formula  space group  case  functional  remark  result  lab value
Ga9As8N  P1  -  HSE06 hybrid DFT  -  net spin moment 0.00 μ_B/atom  -
boron nitride  P63mc  -  r²SCAN+rVV10, without spin-orbit coupling, averaged at 300 K, over all directions  -  average hole effective mass 0.96 mₑ  -
Co4Pt5  I4/mmm  -  r2SCAN meta-GGA  -  shear modulus μ 89 GPa; elastic modulus (E) 236 GPa  -
Ti3GeO8  C222  -  r2SCAN meta-GGA  -  incompressibility 200 GPa  -
Ni3Ir2Zn4GeSb  Cmmm  (010) surface plane  r2SCAN meta-GGA  on (010), next to Ge  E_ads(dissociated H2, adjacent fragments, r2SCAN) -0.04 eV  -
NaSrCaInO4  P2/c  -  r2SCAN meta-GGA  -  calculated bandgap 3.40 eV  -
Sr2Ga3Ge  Fmmm  (111) surface  r2SCAN meta-GGA  -  surface energy per unit area 0.80 J/m²  -
Ba6Cm2Mo3O18  R-3  -  r²SCAN+U  -  ΔHf -2.90 eV atom⁻¹  -
ZrTa3C3As2  P2/m  -  r2SCAN meta-GGA  -  ΔHf -0.64 eV atom⁻¹  -
OsInGa  Fdd2  -  r²SCAN+rVV10  -  crystal density 12.84 g/cm³; energy above the lowest-energy combination of other phases 256 meV atom⁻¹; energy of cohesion 4.65 eV atom⁻¹  -
SrZr2ON2  P-3m1  (0001) surface plane  r2SCAN meta-GGA  -  electron work function 3.22 eV  -
Ga3HfSe3S2  P3m1  -  r2SCAN meta-GGA  -  crystal density 5.10 g/cm³; energy above the lowest-energy combination of other phases 6 meV atom⁻¹; energy of cohesion 4.21 eV atom⁻¹  -
MgZn4O5  P21  -  r²SCAN+rVV10  -  cell volume per atom 11.7 Å³/atom  -
WBAs  Cmcm  (010) surface plane  r2SCAN meta-GGA  -  electron work function 4.59 eV  -
HgBeTe2  I-42d  hydrogen interstitial defect  r²SCAN+rVV10, against HSE06's band edges  -  position of the defect's donor level below E_CBM 0.99 eV; acceptor ionization energy 0.91 eV; energy separation between the deepest defect level and the nearest band edge 0.91 eV  -
Ca3SbN  Cmcm  -  HSE06 hybrid DFT  -  calculated bandgap 0.00 eV  -
Pt5Cd3  Cmmm  -  r2SCAN meta-GGA  -  ΔHf -0.32 eV atom⁻¹  -
TaNiBe  P4/nmm  -  r2SCAN meta-GGA  -  ΔHf -0.20 eV atom⁻¹  -
Na8SrZnW2N8  P1  -  HSE06 hybrid DFT  -  calculated smallest direct gap 2.70 eV; calculated band gap with SOC 2.62 eV; crystal density 4.39 g/cm³; energy above the lowest-energy combination of other phases 133 meV atom⁻¹  -
K2Sn2O3  P41212  -  r²SCAN+rVV10  -  net spin moment 0.00 μ_B/atom  -
Ca3LaH9  Cm  -  r2SCAN meta-GGA  -  calculated bandgap 1.09 eV  -
Ag2O3  Fdd2  (110) surface  the study of adsorption in HSE06+D4 (starting from r²SCAN's structures)  -  HSE06-D4 adsorption energy of OH -0.02 eV  -
Sr3SbO  Pm-3m  -  r2SCAN meta-GGA  -  incompressibility 49 GPa  -
Zr2Sn  P63/mmc  -  r2SCAN meta-GGA  -  cell volume per atom 22.1 Å³/atom  -
K2Sr14Ge3Te9  P1  -  HSE06 hybrid DFT  -  calculated smallest direct gap 1.67 eV; calculated band gap with SOC 1.60 eV  -
Ca2TaO4F  Pnma  -  HSE06 hybrid DFT  -  ΔHf -3.31 eV atom⁻¹  -
Ca8As2S5  C2/m  NM calculation  r2SCAN meta-GGA  -  ΔHf -2.06 eV atom⁻¹  -
cesium tungstate  Pnma  (001) surface plane  r²SCAN+rVV10  -  IP 5.73 eV  -
β-lanthanum  -  -  GGA-PBEsol  -  shear modulus μ 18 GPa; elastic modulus (E) 43 GPa  La (dhcp, P63/mmc): shear modulus 14.9 GPa, Young's modulus 38 GPa
AsSeBr  P21/c  -  HSE06 hybrid DFT  -  calculated smallest direct gap 2.32 eV; calculated band gap with SOC 2.26 eV  -
HoCoSi  Pnma  (201) surface plane  r2SCAN meta-GGA  -  electron work function 3.68 eV  -
NbNi6Al  P63/mmc  -  r2SCAN meta-GGA  -  incompressibility 220 GPa  -